1. KTbTe4 (space group P4/nbm), (001) surface: r2SCAN meta-GGA (remark: may be polar) surface energy 0.55 J/m²
2. (101) BaMo₃O₁₀ surface (space group P2₁/c, monoclinic): r²SCAN+U surface energy 0.35 J/m²
3. (101̄) RbTaS₅ surface (space group P2₁/c, monoclinic): r2SCAN meta-GGA surface energy 0.15 J/m²
4. (103) CuCd₂GaTe₄ surface (space group I4̄, tetragonal): r²SCAN+rVV10 surface energy 0.52 J/m²
5. Ni7PtSi8 (space group P-1), (1-10) surface, no spin: r2SCAN meta-GGA surface energy 1.83 J/m²
6. (202̄3) Nb₅N₆ surface (space group P6₃/mcm, hexagonal): r2SCAN meta-GGA surface energy 2.20 J/m²
7. (201̄) Hf₃ZnSi₃ surface (space group C2/m, monoclinic): r2SCAN meta-GGA surface energy 1.52 J/m²
8. (101̄4) CaVO₂ surface (space group R3̄m, rhombohedral): r²SCAN+U surface energy 1.02 J/m²
9. (111̄) Er₆BeS₅ surface (space group C2/m, monoclinic): r2SCAN meta-GGA surface energy 1.09 J/m²
10. (011̄5) NiPdF₆ surface (space group R3̄, rhombohedral): r²SCAN+U surface energy 0.69 J/m²
11. (213) chalcopyrite ZnSnAs₂ surface: r2SCAN meta-GGA (remark: may be polar) surface energy 0.81 J/m²
12. (512̄) AgCdInS₃ surface (space group Cm, monoclinic): r²SCAN+rVV10 surface energy 0.57 J/m²
13. (331) half-Heusler MgAuSn surface: r2SCAN meta-GGA surface energy 0.90 J/m²
14. (100) Mo₅Ge₃ surface (space group I4/mcm, tetragonal): r2SCAN meta-GGA surface energy 1.74 J/m²
15. Ca2BiScO6 (space group P21/c), (10-1) surface: r2SCAN meta-GGA surface energy 1.29 J/m²
16. (010) NiCrO₄·H₂O surface (space group C2/c, monoclinic): r²SCAN+U surface energy 0.62 J/m²
17. (100) Mg₂CdZn₂Se₅ surface (space group Imm2, orthorhombic): r²SCAN+rVV10 surface energy 0.56 J/m²
18. (311) GaMo₄Te₄Se₄ surface (space group F4̄3m, cubic): r2SCAN meta-GGA surface energy 0.50 J/m²
19. Sb3Se2 (space group C2/m), (111) surface: r²SCAN+rVV10 (remark: perhaps lowered by a distortion) surface energy 0.29 J/m²
20. (202̄1) Ca₄Au₅Ge₃ surface (space group P6̄m2, hexagonal): r2SCAN meta-GGA surface energy 0.79 J/m²
21. (332) Zr₂Ge surface (space group I4/mcm, tetragonal): r2SCAN meta-GGA surface energy 1.99 J/m²
22. AgCuIn10S16 (space group P-4m2), (110) surface: r2SCAN meta-GGA surface energy 0.34 J/m²
23. (111̄) Li₃Zn₂SbO₆ surface (space group C2/m, monoclinic): r2SCAN meta-GGA surface energy 0.90 J/m²
24. Y5SiTe4 (space group I4/m), (310) surface: r²SCAN+rVV10 surface energy 0.69 J/m²
25. (21̄1̄6) ZnTiF₆ surface (space group R3̄, rhombohedral): r²SCAN+U+rVV10 surface energy 0.62 J/m²
26. (101̄0) Li₃MgGa₂ surface (space group P6₃/mmc, hexagonal): r2SCAN meta-GGA surface energy 0.69 J/m²
27. (011̄5) CdAlSbSe surface (space group R3m, rhombohedral): r2SCAN meta-GGA (remark: may be polar) surface energy 0.66 J/m²
28. (0001) Sb₄Te₃Se₃ surface (space group R3m, rhombohedral): r²SCAN+D4 surface energy 0.14 J/m²
29. (213) Ba₅Bi₃O surface (space group I4/mcm, tetragonal): r2SCAN meta-GGA (remark: perhaps lowered by a distortion) surface energy 0.47 J/m²
30. TiRhSi (space group Pnma), (201) surface: r2SCAN meta-GGA surface energy 2.37 J/m²
31. (100) Si₇C surface (space group P4̄3m, cubic): r2SCAN meta-GGA surface energy 1.34 J/m²
32. (311) MnAl₂O₄ spinel surface: r²SCAN+U (remark: may be polar) surface energy 1.78 J/m²